Calculations on GaP(001) covered by V₃Ge with r²SCAN with HSE06 band edges (remark: this method failed its lab check) yield an electron barrier of 1.33 eV and a hole barrier of 0.91 eV.
With r²SCAN+rVV10 with HSE06 band edges, we obtain for the cubic ScPt₃(111)/hexagonal MoS₂(0001) contact (remark: this method failed a lab check: a barrier's change between two metals on one substrate) an electron barrier of 0.56 eV and a hole barrier of 0.89 eV.
With r²SCAN+rVV10 with HSE06 band edges, we obtain for the α-Ta(111)/monoclinic In₆S₇(001) contact (remark: this method failed a lab check: a barrier's change between two metals on one substrate) an electron barrier of -0.04 eV and a hole barrier of 0.74 eV.
With r²SCAN with HSE06 band edges, we obtain for PtIn2 on 4H-SiC(0001) (remark: this method failed its lab check) an electron barrier of 1.49 eV and a hole barrier of 1.64 eV.
Calculations on the β-WP₂(021)/trigonal Ge₂As₂Te₅(0001) contact with r²SCAN+rVV10 with HSE06 band edges (remark: this method failed a lab check: a barrier's change between two metals on one substrate) yield an electron barrier of 0.23 eV and a hole barrier of 0.22 eV.
Calculations on interstitial H at the NiGe(010)/Ge(001) interface (1.55×10¹⁴/cm²) with HSE (remark: another sort of site lies lower; an idealized interface; the same calculation in r2SCAN failed its lab check) yield an electron barrier of 0.59 eV and a hole barrier of 0.16 eV.
Calculations on interstitial O at the type-B CoSi₂(111)/Si(111) interface (1.95×10¹⁴/cm²) with r²SCAN (remark: an idealized interface; this method failed its lab check) yield an electron barrier of 0.49 eV and a hole barrier of 0.29 eV.
Calculations on the CsCl-type TmTl(111)/trigonal Pr₂O₂Se(0001) contact with r²SCAN+rVV10 with HSE06 band edges (remark: this method failed a lab check: a barrier's change between two metals on one substrate; 4f levels left out) yield an electron barrier of 0.72 eV and a hole barrier of 2.28 eV.